DFT results

r2SCAN gives ScCoZn [#74] (+1% biaxial strain in the (100) plane) a density of states within about 0.2 eV of the Fermi level of 0.620 states/eV per atom, an energy relative to the unstrained cell of 1.659 meV/atom and a mean in-plane stress, positive in tension of 2.028 GPa.
LDA predicts that WRu₃CoSi₅ [#99] (-2.4% biaxial strain in the (001) plane) has a density of states within about 0.2 eV of the Fermi level of 0.473 states/eV per atom.
LAK gives TaRh₂ [#71] (on the lattice of TaPd2) a density of states within about 0.2 eV of the Fermi level of 0.988 states/eV per atom and a mean Fermi velocity of 3.277 10⁵ m/s.
PBEsol predicts that MnCdGe2As4 [I-4] has a density of states within about 0.2 eV of the Fermi level of 0.217 states/eV per atom, a spin polarisation near the Fermi level of -21.94 % and a largest spin moment on one atom of 3.797 μB.
HSE06 predicts that MoWPt4 [C2/m] has a density of states within about 0.2 eV of the Fermi level of 0.442 states/eV per atom.
LDA predicts that TaNb₄As₅ [#166] (at 6 GPa) has a density of states within about 0.2 eV of the Fermi level of 0.845 states/eV per atom.
r2SCAN predicts that Co₄Ga₃Al [#166] (at 6 GPa) has a density of states within about 0.2 eV of the Fermi level of 0.539 states/eV per atom.
optB88-vdW gives La₄O₃ [#139] (+0.5% biaxial strain in the (001) plane) a density of states within about 0.2 eV of the Fermi level of 0.738 states/eV per atom.
r2SCAN predicts that ZrPdAuIn [#216] (+2% biaxial strain in the (111) plane, other dimensions held) has a density of states within about 0.2 eV of the Fermi level of 0.439 states/eV per atom, a mean Fermi velocity of 6.002 10⁵ m/s, an energy relative to the unstrained cell of 14.52 meV/atom and a mean in-plane stress, positive in tension of 5.925 GPa.
LAK gives Sc₅PtAu₄ [#123] a density of states within about 0.2 eV of the Fermi level of 0.614 states/eV per atom.
BLYP gives Sc₅Ni [#12] (at 8 GPa) a density of states within about 0.2 eV of the Fermi level of 1.201 states/eV per atom.
r2SCAN gives MoPd [R-3m] a density of states within about 0.2 eV of the Fermi level of 0.999 states/eV per atom, a mean Fermi velocity of 5.629 10⁵ m/s and an energy relative to the Pmma structure of 128.8 meV/atom.
HLE17 gives tetragonal rutile vanadium(IV) oxide a density of states within about 0.2 eV of the Fermi level of 0.437 states/eV per atom, a spin polarisation near the Fermi level of 100 % and a largest spin moment on one atom of 1.297 μB.
r2SCAN gives RhCuAl₂ [#123] a density of states within about 0.2 eV of the Fermi level of 0.277 states/eV per atom and a mean Fermi velocity of 7.619 10⁵ m/s.
LDA predicts that Nb₂V₃Mo [#166] (remark: doubtful: the average over energy may be far from the value at the Fermi level itself, and can even change the other way) has a density of states within about 0.2 eV of the Fermi level of 0.875 states/eV per atom.
AM05 predicts that PuPt₃ [#221] (remark: doubtful) has a density of states within about 0.2 eV of the Fermi level of 3.095 states/eV per atom, a spin polarisation near the Fermi level of 94.73 % and a largest spin moment on one atom of 4.517 μB.
mBEEF predicts that GdNiO₂ [#123] has a density of states within about 0.2 eV of the Fermi level of 0.126 states/eV per atom, a spin polarisation near the Fermi level of 50.52 % and a largest spin moment on one atom of 6.814 μB.
v2-sregTM gives C₃Si₇ [#8] (+0.8% biaxial strain in the (001) plane) a density of states within about 0.2 eV of the Fermi level of 0.100 states/eV per atom.
LDA (VWN) predicts that Hf2Ni3Cu3 [R32] has a density of states within about 0.2 eV of the Fermi level of 0.445 states/eV per atom.
r2SCAN gives Mg₃La₃NiPd₂ [#189] (+2% biaxial strain in the (10-10) plane, other dimensions held) a density of states within about 0.2 eV of the Fermi level of 0.764 states/eV per atom, an energy relative to the unstrained cell of 7.757 meV/atom and a mean in-plane stress, positive in tension of 2.506 GPa.
r2SCAN+rVV10 predicts that Ta₂GaC MAX phase has a density of states within about 0.2 eV of the Fermi level of 0.357 states/eV per atom.
LDA predicts that MgIn₂SnN₄ [#25] has a density of states within about 0.2 eV of the Fermi level of 0.030 states/eV per atom.
r2SCAN+rVV10 predicts that TaNiB [#63] (at 4 GPa) has a density of states within about 0.2 eV of the Fermi level of 0.317 states/eV per atom.
PBEsol gives Cu₃Pd₃C₂ [#155] a density of states within about 0.2 eV of the Fermi level of 0.432 states/eV per atom.